compound & symmetry & system & method & result \\
\hline
La2FeAlO6 & #148 & under biaxial strain of -1% in the (0001) plane & DFT-PBEsol & total magnetic moment per atom 0.10 Bohr magnetons per atom \\
Sc3GaO6 & #146 & at p = 12 GPa & DFT (LDA) & ΔV/V0 -5.183 % \\